LDA gives the (010) surface plane of HfWO4 (Cmmm) (6.9-Å-thick slab) a density of states within about 0.2 eV of the Fermi energy of 0.735 states/eV per atom.
PBE predicts that N incorporated on the O sublattice (N_O) (2-fold site) in PbSrNb2O6 (Cmmm) (site fraction 1/18) has a density of states within about 0.4 eV of the Fermi energy of 0.267 states/eV per atom.
LDA predicts that the (100) surface plane of SnO2 (P42/nmc) (7.2-Å-thick slab) (remark: doubtful: it includes the strain energy of another functional's geometry) has a surface energy γ of 1.26 J m⁻².
r²SCAN predicts that rock-salt HfN (Fm-3m) (remark: doubtful) has a density of states within about 0.4 eV of the Fermi energy of 0.296 states/eV per atom.